Calculated properties

crystal	symmetry	functional	formation enthalpy [eV/atom]
tetragonal ZrPt₆Cu	P4/mmm	r2SCAN	-0.64
orthorhombic Ta₆Mn₅Fe	Immm	r2SCAN	-0.10
tetragonal VFeIr₆	P4/mmm	r2SCAN	-0.32
NaTlUCl6	P-31c	r2SCAN+U	-1.91